Simulation summary

Calculations on CaFeOS (space group P6_3mc) with r2SCAN meta-GGA yield a calculated density of 3.51 g/cc, an E_compound − E_competing phases of 44 meV per atom and an atomization energy per atom of 5.04 eV per atom. Calculations on Cu2F15Pb2 (space group P321) with r2SCAN meta-GGA yield a net spin moment of 0.00 μ_B/atom. Calculations on CeAuSb (space group P63/mmc) with r2SCAN meta-GGA yield a heat of formation of -1.02 eV per atom. With r2SCAN meta-GGA, we obtain for GeHfNb2Zr (space group I4/mmm) a calculated band-gap energy of 0.00 eV. With r2SCAN meta-GGA, we obtain for WBO4 (space group I41/a) a heat of formation of -2.08 eV per atom. With r2SCAN meta-GGA, we obtain for Li3LuRh4 (space group Cmmm) a cell volume per atom of 14.0 A^3/atom. Calculations on K2NaSb (space group P6_3/mmc) with DFT (PBE) yield a calculated density of 2.40 g/cc, an E_compound − E_competing phases of -18 meV per atom and an atomization energy per atom of 1.83 eV per atom. With r2SCAN meta-GGA, we obtain for Co5H (space group C2/c) a calculated density of 8.92 g/cc, an atomization energy per atom of 4.28 eV per atom and a Fermi-level density of states of 0.62 per eV per atom. Experiment gives TiCl4 (phase not stated) a density of 2.06 g/cm³. Calculations on TiCl4 (space group I-42m) (no spin) with DFT (PBE) yield a calculated density of 1.49 g/cc and an atomization energy per atom of 3.86 eV per atom. With HSE06 hybrid DFT, we obtain for NdSe2Tl (space group R-3m) (remark: 4f levels left out) a calculated smallest valence-to-conduction band separation at the same k-point of 2.45 eV. Calculations on Mg3N5SnTa (space group C2/m) with r2SCAN meta-GGA yield a calculated density of 6.83 g/cc, an E_compound − E_competing phases of 77 meV per atom and an atomization energy per atom of 4.95 eV per atom. Calculations on BaPt2Zn3 (space group Cmcm) with r2SCAN meta-GGA yield a calculated density of 10.00 g/cc, an E_compound − E_competing phases of 7 meV per atom, an atomization energy per atom of 3.59 eV per atom and a Fermi-level density of states of 0.30 per eV per atom.